Calculated properties

ωB97M-V//ωB97X-D3(BJ) gives the gas-phase dissociation Si(OMe)2(OEt)⁺ → Si(OMe)2 + OEt⁺ (rearranged) (remark: not checked against measurements) a dissociation energy D_0 of 3.00 eV. ωB97M-V//ωB97X-D3(BJ) gives the gas-phase dissociation AcOEt⁺ → OAc + C2H5⁺ (parent molecule: ethyl acetate) (remark: not checked against measurements) a dissociation energy D_0 of 1.93 eV.